DFT results

When a C atom (in C6H10; bonded to 2 C, and to C of the surface) of reacted 3-hexyne (turned into C7H13 (with CH3 from the slab, on Si)) on α-cristobalite SiO2(101) with 2.4 OSiMe3 and 2.4 OH per nm² (coverage 0.61 per nm²) is calculated with PBEsol ΔSCF on r²SCAN+rVV10 geometries (remark: its lab check passed, but had no case like this; one of several forms of this termination; other products may be lower), the core-level C 1s binding energy (from the vacuum level of the adsorbate-free surface, calibrated to one measured line) is 289.17 eV.
We ran PBEsol ΔSCF on r²SCAN+rVV10 geometries on a C atom (bonded to F and 2 C, and to Ru of the surface; one of 2 alike) of intact adsorbed hexafluorobutadiene on Ru(0001)-(2×2) with 0.25 ML of O in hcp sites (adsorbed at an areal density of 0.99/nm²) (remark: its lab check passed, but had no case like this; at best metastable, as a reacted form is lower; a bond of the surface opens) and found that its core-level C 1s binding energy (from the Fermi level, calibrated to one measured line) is 286.14 eV.